* MgFe4Sn6 (I-42m): BEEF-vdW calculated band gap 0.0 eV
* V₂BiGaO₈ (P-1): PBE0 calculated band gap 3.8 eV
* Pd₃Co₃Fe₂ (11-20) (P3m1), 5.3 Å film: HSE06 calculated band gap 0.0 eV
* SnAu₂BaS₄ (010) (I222), 11.5 Å film: HISS calculated band gap 2.8 eV
* Pt₈Ti (I4/mmm): PBEsol+DMFT calculated band gap 0.0 eV
* LaRbSe₂ (R-3m): HSEsol calculated band gap 3.0 eV
* CaMg5Cu2 (Immm): HSEsol calculated band gap 0.0 eV
* Nb₃Ta₈ (001) (C2/m), 10.9 Å film: HSE06 calculated band gap 0.0 eV
* Bi₄Ir₄TeS₃ (R3): HSE06 calculated band gap 1.0 eV
* CaMgAu4In2 (R-3m), (11-20) surface, 9.5 Å film: PBEsol calculated band gap 0.0 eV
* Mo4S5Se2Te (Pm), sheet, 1 layer: r2SCAN+D3(BJ)-ATM+SOC calculated band gap 1.5 eV
* B2 TlLa (110), 11.1 Å film: HSE06 calculated band gap 0.0 eV
* Ba2Zn2PAsO (Cm), (010) surface, 4.0 Å film: GAM calculated band gap 0.6 eV
* Pt₂TiScCa (100) (I-4m2), 8.7 Å film: HISS calculated band gap 0.0 eV
* Pd₂PtTe₆ (10-11) (R-3), 11.3 Å film: HISS calculated band gap 0.0 eV
* Ir₂B₃ (P6₃/mmc): HSE06 calculated band gap 0.0 eV